First-principles data

rev-vdW-DF2 gives 1T-SnSe₂ (+1.5% biaxial strain in the (0001) plane) an energy relative to the unstrained cell of 3.429 meV/atom and a mean in-plane stress, positive in tension of 1.214 GPa.